PBE0-D3(BJ) run on gaseous WCl finished: dipole moment = 3.14 D, highest occupied molecular orbital (HOMO) energy = -5.95 eV, theoretical HOMO-LUMO separation = 3.39 eV, ZPE = 2.3 kJ/mol, standard-state entropy at 298 K = 266 J/(mol K), harmonic wavenumber of the strongest infrared band = 382 cm-1
B2GP-PLYP-D3(BJ)//ωB97X-D3(BJ) run on gas-phase ion-pair formation e⁻ + AsH2Ph → AsH2⁻ + Ph⁺ + e⁻ (remark: not checked against measurements) finished: reaction threshold energy from thermochemistry at 0 K = 10.19 eV
r2SCAN ΔSCF on r2SCAN+rVV10 geometries run on α-cristobalite SiO2(101) with 4.9 single silanols per nm², C atom (in C9H17HfN2O3; bonded to H and 2 C; C-C 1.34 to 1.49 Å) of the adsorbed product of the step O-Hf(C5H5)(NMe2)2* + O3 → O-Hf(NMe2)2(C5H5O3)* (earlier: HfCp(NMe2)3 binds at O-H and loses NMe2 as HNMe2), coverage 0.61 per nm² (remark: its lab check passed, but had no case like this; the product may have lower forms) finished: BE(C 1s) relative to E_vac of the surface prior to adsorption (single-line experimental calibration) = 289.29 eV
rev-vdW-DF2 run on solid Al(C2H6Se)Cl3 (C2H6Se has SMILES C[Se]C), molecular crystal, space group Pbcm, 4 formula units per primitive cell (remark: this method missed its lab check on differences between like compounds) finished: Δ_subE_ZPE = -3.7 kJ/mol